{"formula": "tetragonal Ga3Al3AgSr", "sg": "P4mm", "case": "under biaxial strain of -1% in the (100) plane", "xc": "DFT-r2SCAN", "strain energy Es [meV per atom]": 1.591, "average in-plane stress (σxx + σyy)/2 (tensile > 0) [GPa]": -1.342}
{"formula": "rhombohedral Cd3MgS2Se2", "sg": "R3m", "case": "+3% biaxial strain parallel to (0001), zero out-of-plane strain", "xc": "PET-MAD-S 1.6 (machine-learned potential)", "strain energy Es [meV per atom]": 18.07, "average in-plane stress (σxx + σyy)/2 (tensile > 0) [GPa]": 4.306}